Computed values

When La2Np3O8Se [P-3m1] is calculated with r2SCAN+U (remark: the magnetic order is undecided), the net spin moment is 0.64 Bohr magnetons per atom. We ran Boltzmann equation in r2SCAN+U on Tl4TiSnO6 [P-1] and found that its mean fractional linewidth ⟨Γ/ω⟩ at room temperature from the r2SCAN+U phonon Boltzmann equation is 16.6 %. When orthorhombic Al₄As₂S₃ [Pca2₁] (wavelength: 266, thickness: 1200, diameter: 40, bias: 3, gap: HSE06, bands: semilocal) is calculated with AMSET (on r2SCAN's bands), the μe in the photodiode is 96.4 cm²/(V s) and the photodiode hole mobility μh is 5.2 cm²/(V s). We ran r2SCAN+U on rhombohedral YFO [R3c] and found that its incompressibility is 152 GPa. We ran r²SCAN on monoclinic Li₅TaO₅ [C2/m] and found that its optical dielectric constant calculated with r2SCAN is 3.39. We ran r2SCAN, from the optical spectrum on K5TaO4 [P4/nbm] and found that its conduction-electron plasma energy is 2.15 eV. When monoclinic ZnN₂O₂F₄ [C2/m] is calculated with HSE06+D3, the ΔHf is -1.06 eV atom⁻¹. When rhombohedral Ta₁₆CuGa₇C₄ [R3m] is calculated with r²SCAN, the incompressibility is 229 GPa.